Simulation summary

Calculations on Cu2OSe in P-4m2 (+4.5% shear deformation between [100] and [001]) with GGA-PBEsol yield a theoretical band gap of 0.00 eV.